HSEsol gives ordered Cs1.875Na0.125PdI2Cl4 (C2, no. 5) a theoretical VBM–CBM gap of 2.02 eV. r2SCAN meta-GGA gives Li2PbCd13Se16 (I-42m) a shear modulus of 14 GPa and a Young's modulus (Y) of 38 GPa. r2SCAN meta-GGA gives TiRu2Al5Si (C2) a V/N of 14.2 Å^3/atom. r2SCAN meta-GGA predicts that the (0 1 0) surface of copper zinc gallium selenide CuZnGaSe3 (Cm, no. 8) has an E_vac − E_VBM of 5.28 eV. r²SCAN+rVV10 predicts that GaWO3(OH)3 (P6_3, no. 173) has a shear modulus of 20 GPa and a Young's modulus (Y) of 54 GPa. HSE06 hybrid DFT gives the rubidium mercury fluoride RbHgF3 (Pnma, no. 62) a formation energy from the elements of -2.06 eV per atom. r2SCAN meta-GGA gives MoTeO6 (Pc, no. 7) an incompressibility of 84 GPa. r2SCAN meta-GGA predicts that intermetallic LaRh (P6_3/mmc, no. 194) has a V/N of 24.8 Å^3/atom. DFT-LDA predicts that the (11-22) surface of lanthanum tin selenide La5Sn3Se (P6_3/mcm, no. 193) has a workfunction of 3.24 eV. r2SCAN meta-GGA gives CsTa2W7Si18C2N34 (Amm2, no. 38) a shear modulus of 45 GPa and a Young's modulus (Y) of 112 GPa. r2SCAN meta-GGA predicts that the (0001) surface of cesium hafnium nitride CsHf2N3 (P-3m1, no. 164) has an E_vac − E_VBM of 0.99 eV. HSE06 hybrid DFT gives SiS2 (P2_1/c, no. 14) a theoretical lowest direct bandgap of 4.52 eV.